Ni4Co3LiH2 (space group P-3m1) by r2SCAN -> volume per atom 9 Å^3/atom
InCo3 (space group P4/nmm) by r2SCAN -> volume per atom 15 Å^3/atom